formula & space group & case & method & remark & substitution energy E_sub [eV] \\
\hline
ordered Hf0.375Zr0.625N & R-3m & substitutional F on the N site (F_N) (next to 3 Hf and 3 Zr), 1/16 substitution & N12 & - & 0.3 \\
elpasolite Cs2NaLaCl6 & Fm-3m & K substituting for Na, 1 in 4 & DFT-LDA & - & 0.3 \\
KNb2O6Sr & Cmmm & substitutional Se on the O site (Se_O) (site 2 of 2), 1/18 substitution & r2SCAN meta-GGA & - & 5.7 \\
NbNi14Zn & P4/mmm & Ru substituting for Ni (site 4 of 5), 1 in 28 & r²SCAN+rVV10 & - & 0.5 \\
Cd3Se2Te & Fdd2 & substitutional S on the Se site (S_Se) (site 2 of 3), 1/8 substitution & r2SCAN meta-GGA & - & -0.1 \\
Mg2Pb3S3Se2 & C2/m & substitutional As on the S site (As_S) (next to 3 Mg and 3 Pb), 1/9 substitution & DFT (PBEsol) & - & 2.0 \\
P6Pt4Sr & C2/c & substitutional Y on the Sr site (Y_Sr), 1/4 substitution & optPBE-vdW & - & 0.0 \\
ordered Ta0.5Nb0.5MoS4 & Pmm2 & substitutional Bi on the Nb site (Bi_Nb), 1/4 substitution & rVV10 & - & 4.4 \\
Ge2Si5C & Cm & Sn substituting for Si (site 4 of 5), 1 in 30 & DFT-LDA & doubtful: it includes the strain energy of another functional's geometry & 0.3 \\
NbVC & P3m1 & Ge substituting for C (next to 6 V), 1 in 12 & optB86b-vdW & doubtful: it includes the strain energy of another functional's geometry & 3.5 \\
K3ScCl6 & R-3 & Y substituting for Sc, 1 in 4 & DFT (PBEsol) & - & -0.6 \\
MgO2 & Pa-3 & Be substituting for Mg, 1 in 16 & PET-OMat-S (machine-learned potential) & - & 1.5 \\
Ag3Al3Cu & I4mm & substitutional Li on the Ag site (Li_Ag) (next to 4 Ag, 5 Al and 4 Cu), 1/15 substitution & DFT (PBEsol) & - & -0.5 \\
SrMn2Sb2 & P-3m1 & Sn substituting for Sb, 1 in 12 & TM & doubtful: it includes the strain energy of another functional's geometry & 0.9 \\
Pb3SSeTe & C2/m & substitutional F on the S site (F_S), 1/6 substitution & SevenNet-0 (machine-learned potential) & - & -2.1 \\
MgZn3Si2O8 & Imm2 & Au substituting for Mg, 1 in 4 & r2SCAN meta-GGA & - & 7.8 \\